{"compound": "La3(CN2)4Br", "space_group": "P21/m", "method": "r²SCAN+rVV10", "volume [Å^3/atom]": 15.4}
{"compound": "Ce2Os3Ir", "space_group": "P63/mmc", "method": "PBE", "density [g/cm³]": 15.59, "E_hull (compound itself excluded from the hull) [meV/atom]": 22, "atomisation energy per atom [eV atom⁻¹]": 7.24, "total DOS at the Fermi energy [per eV per atom]": 1.28}
{"compound": "Ba3Mg3Sb4", "space_group": "I-43d", "method": "HSE06", "theoretical band gap [eV]": 0.89}
{"compound": "ThAsNSe2", "space_group": "P21/m", "method": "r2SCAN", "density [g/cm³]": 6.76, "atomisation energy per atom [eV atom⁻¹]": 4.89}
{"compound": "GdZrH4", "space_group": "P4/mmm", "method": "r2SCAN", "magnetic moment [μB per atom]": 1.19}
{"compound": "FeF2", "space_group": "C2/m", "method": "r2SCAN", "magnetic moment [μB per atom]": 0.00, "experimental value": "FeF2 (amorphous): saturation moment per atom = 1.3 μB (film, approximate; saturated at high field, below 21 K, magnetization)"}
{"compound": "rosiaite-type manganese antimonate", "method": "r2SCAN", "density [g/cm³]": 5.99, "E_hull (compound itself excluded from the hull) [meV/atom]": 37, "atomisation energy per atom [eV atom⁻¹]": 4.47}
{"compound": "LiF·2H2O", "space_group": "C2", "method": "r²SCAN+rVV10", "density [g/cm³]": 1.69, "atomisation energy per atom [eV atom⁻¹]": 3.74}
{"compound": "RbZn4SbAs2", "space_group": "P4/mmm", "method": "HSE06", "theoretical minimum direct energy gap [eV]": 0.36}
{"compound": "ordered Cs0.5Rb0.5S", "space_group": "Imm2", "method": "r2SCAN", "formation energy per atom [eV atom⁻¹]": -1.10}
{"compound": "Cr4PtCuAu2", "space_group": "P4/mmm", "method": "PBE", "density [g/cm³]": 12.10, "E_hull (compound itself excluded from the hull) [meV/atom]": 92, "atomisation energy per atom [eV atom⁻¹]": 3.96, "total DOS at the Fermi energy [per eV per atom]": 0.48}
{"compound": "Mn2Co4SbAs", "space_group": "R-3m", "method": "r2SCAN", "magnetic moment [μB per atom]": 1.50}